Calculated properties

Measurements on RbCl (Fm-3m) find a band gap of 8.35 eV (NaCl structure). According to HSE, rock-salt RbCl has a theoretical least direct gap of 6.35 eV.
According to HSE, Th₂N₂S (P-3m1) has a theoretical least direct gap of 2.61 eV.
At the HSE level, half-Heusler ZrRhBi shows a theoretical least direct gap of 1.81 eV.
At the r²SCAN level, KCuSc₂S₄ (P2₁/m) shows a theoretical least direct gap of 1.59 eV.
According to HSE, ordered CuI₀.₅Cl₀.₅ (P4/nmm) has a theoretical least direct gap of 2.57 eV.
According to HSE, Ca₂BiI (C2/m) has a theoretical least direct gap of 1.87 eV.
Experiment gives BiOI (P4/nmm) a smallest direct gap of 1.94 eV (298 K, optical absorption). At the r²SCAN+rVV10 level, BiOI (R-3m) (no spin) shows a theoretical least direct gap of 2.26 eV.
According to HSE, Sc2CF2 (P-3m1) has a theoretical least direct gap of 2.37 eV.
According to HSE, antifluorite K₂S has a theoretical least direct gap of 3.50 eV.
At the HSE level, matlockite-type YOCl shows a theoretical least direct gap of 6.49 eV.
At the HSE level, RbCaI₃ (Pnma) shows a theoretical least direct gap of 4.53 eV.
According to HSE, PbPt₂O₆ (P-31m) has a theoretical least direct gap of 3.09 eV.